Formula	Space group	Case	Functional	Specific surface energy [J/m²]
Ti-Pd compound TiPd$_3$	I4/mmm	(1 0 0) facet, 9.7 Å thick layer	MACE-MPA-0 (machine-learned potential)	1.75